Calculated properties

r2SCAN+rVV10//rev-vdW-DF2 run on the reaction Ir(C2H4)2(acac)(g) + 3/2 N2H4(g) → Ir(s) + 2 C2H4(g) + 3 HCN(g) + 2 CO(g) + 5 H2(g), acac: acetylacetonate (remark: this method missed its lab check, putting depositions too far uphill) finished: electronic reaction energy = 7.43 eV, reaction free energy with each gas at 1 bar (200 °C) = -0.61 eV, reaction free energy with each gas at 1 bar (300 °C) = -1.96 eV, reaction free energy with each gas at 1 bar (400 °C) = -3.33 eV
r2SCAN+rVV10//rev-vdW-DF2 run on reaction Ru(tmm)(CO)3(g) + 2 O3(g) → Ru(s) + 2 CO2(g) + 5 CO(g) + 3 H2(g), tmm: trimethylenemethane (remark: this method missed its lab check, putting depositions too far uphill) finished: electronic reaction energy = -10.05 eV, reaction free energy with each gas at 1 bar (200 °C) = -15.38 eV, reaction free energy with each gas at 1 bar (300 °C) = -16.34 eV, reaction free energy with each gas at 1 bar (400 °C) = -17.30 eV
optB88-vdW//rev-vdW-DF2 run on the reaction 2 MoOF4(g) + 6 HI(g) → Mo(s) + MoO2F2(g) + 3 I2(g) + 6 HF(g) (remark: this method missed its lab check, putting depositions too far uphill) finished: electronic reaction energy = 2.38 eV, reaction free energy with each gas at 1 bar (200 °C) = 1.58 eV, reaction free energy with each gas at 1 bar (300 °C) = 1.32 eV, reaction free energy with each gas at 1 bar (400 °C) = 1.06 eV
r2SCAN+rVV10//rev-vdW-DF2 run on reaction 1/2 [RhCl3]2(g) + 1/2 B2H6(g) → Rh(s) + BCl3(g) + 3/2 H2(g) (remark: this method missed its lab check, putting depositions too far uphill) finished: electronic reaction energy = -2.96 eV, reaction free energy with each gas at 1 bar (200 °C) = -3.89 eV, reaction free energy with each gas at 1 bar (300 °C) = -4.04 eV, reaction free energy with each gas at 1 bar (400 °C) = -4.20 eV